First-principles data

orthorhombic Mg2La3Sn intermetallic [#65] by hybrid DFT (HSE06) → computed bandgap energy 0.00 eV
tetragonal Ca2ScO3F [#129] by hybrid DFT (HSE06) → computed bandgap energy 5.28 eV
tetragonal cadmium telluride CdTe [#136], strained +2.25% in shear between [001] and [110] by hybrid DFT (HSE06) → computed bandgap energy 1.61 eV [expt.: unstrained CdTe (F-43m): band gap = 1.44 eV (298 K)]
tetragonal ordered Mg0.5Zn0.5S [#115], -0.75% equibiaxial strain in (001) by hybrid DFT (HSE06) → computed bandgap energy 3.80 eV